| formula | symmetry | functional | remark | result | observed |
|---|---|---|---|---|---|
| half-Heusler DyPtSb | - | r2SCAN | - | conduction-band density-of-states effective mass 0.059 mₑ; 300 K effective density of conduction-band states NC 3.6e+17 cm^-3; ΔE to next CB 1.15 eV; effective hole mass 0.23 mₑ; effective hole mass for density of states calculations 0.78 mₑ; effective density of states at the valence band edge at 300 K 1.7e+19 cm^-3 | - |
| BiCuSe₃ | C2/m | r2SCAN+rVV10 | - | mean Bader charge on bismuth atoms 1.10 e; mean Bader charge on copper atoms 0.50 e; mean Bader charge on selenium atoms -0.54 e | - |
| MgAu₂F₈ | P2₁/c | HSE06 | - | calculated smallest direct band-gap energy Eg,dir 4.20 eV; calculated Eg (with SOC) 4.07 eV; calculated min. direct gap (incl. SOC) 4.10 eV | - |
| K₂Sc₂SnSe₆ | C2/m | r2SCAN+rVV10 | - | hole effective mass along the b axis 0.51 mₑ; hole effective mass along the a axis 0.75 mₑ; hole effective mass perpendicular to the ab plane 20 mₑ | - |
| Sc₄Ru₂In₅ | P2/m | r2SCAN | - | imaginary dielectric function ε2 (interband only) at 0.5 eV 98; imaginary dielectric function ε2 (interband only) at 0.75 eV 55; imaginary dielectric function ε2 (interband only) at 1 eV 36; imaginary dielectric function ε2 (interband only) at 1.25 eV 25; imaginary dielectric function ε2 (interband only) at 1.5 eV 24; imaginary dielectric function ε2 (interband only) at 2 eV 17 | - |
| Ca8IrSn2 | C2/m | r2SCAN | - | calculated Eg (with SOC) 0.00 eV | - |
| YPd₂Si₂ | I4/mmm | r2SCAN | - | volume-normalised absorption cross-section of a small spherical particle in water over 400–700 nm 27 μm²/μm³; volume-normalised absorption cross-section of a small spherical particle in water over 700–1350 nm 5.9 μm²/μm³ | - |
| RbCeGeS₄ | P2₁/m | r2SCAN+rVV10 | - | largest on-site spin moment (sphere-integrated) 0.99 μ_B | - |
| Mg(ClO₄)₂ (magnesium perchlorate) | P2₁/c | r2SCAN | - | modulus of rigidity (G) 22.1 GPa; E 54.7 GPa; Poisson's ratio ν 0.24; volumetric mass density 2.62 g/cc; incompressibility K 32.1 GPa; universal anisotropy index (5G_V/GR + KV/KR − 6) 1.0 | density 2.6 g/cm³ (298 K) |
| Cu4In3AlSe8 | P1 | r2SCAN | - | modulus of rigidity (G) 25.1 GPa; E 66.6 GPa; Poisson's ratio ν 0.33; volumetric mass density 5.48 g/cc; incompressibility K 63.7 GPa; universal anisotropy index (5G_V/GR + KV/KR − 6) 0.90 | - |
| Pb₆Sb₂AsI₃ | C2/m | r2SCAN+rVV10 | - | average Bader volume of Pb 29.1 Å³; average Bader volume of Sb 37.9 Å³; average Bader volume of As 30.9 Å³; average Bader volume of I 44.6 Å³ | - |
| Ti₃Ni₃Rh | P6₃/m | r2SCAN | - | average imaginary part of the interband relative permittivity (800–2500 nm) 38 | - |
| HgIn₂PaBr₆ | C2 | r2SCAN+rVV10 | - | volume 32.4 Å³/atom | - |
| La₃GaSb | P2₁/m | r2SCAN+rVV10 | - | average Bader volume of La 29.9 Å³; average Bader volume of Ga 28.4 Å³; average Bader volume of Sb 41.2 Å³ | - |
| YIr₂Al₁₀ | Cmcm | r2SCAN | - | modulus of rigidity (G) 81.5 GPa; E 202 GPa; Poisson's ratio ν 0.24; volumetric mass density 5.92 g/cc; incompressibility K 130 GPa; universal anisotropy index (5G_V/GR + KV/KR − 6) 0.03 | - |
| Ba3Sb4Se9 | P21/c | r2SCAN+rVV10 | - | electron band mass 0.54 mₑ | - |
| Sc₂HfZrO | P4/mmm | r2SCAN | - | real permittivity ε′ at 633 nm -4.1; imaginary permittivity ε″ at 633 nm 19 | - |
| CsCdPO4 | P21 | r2SCAN | - | effective electron mass in the b direction 0.49 mₑ; me* at 20° from a 0.50 mₑ; effective mass of electrons at an angle of 20° to the normal of the ab plane 0.54 mₑ | - |
| HoPSe₂S₂ | P1̄ | r2SCAN+rVV10 shifted to the HSE06 gap | 4f levels left out | calculated excess of the optical onset over the energy gap 0.36 eV; absorption threshold for vertical transitions at α = 10 μm⁻¹ 3.66 eV; α_dir(589 nm) 0.00 per μm; η_max of an ideal 0.5 μm thick solar cell (direct transitions only) 5.2 % | - |
| LiTl₂YbCl₆ | P2₁/c | r2SCAN+rVV10 | - | on-site magnetic moment m_Yb 0.87 μ_B | - |
| C30H38N6O2 | P-1 | HSE06 | - | calculated smallest direct band-gap energy Eg,dir 1.72 eV; calculated Eg (with SOC) 1.66 eV | - |
| KIrP | P4/nmm | r2SCAN+rVV10 | - | wavelength of the reflectance dip 620 nm; reflectance R(λ_dip) 21 % | - |
| LiCdF3 | P6322 | r2SCAN | - | dNN(Li–F) 1.99 angstrom; dNN(Cd–F) 2.24 angstrom | - |
| K₂LiRuF₆ | I4/mmm | HSE06 | - | calculated band gap 2.63 eV | - |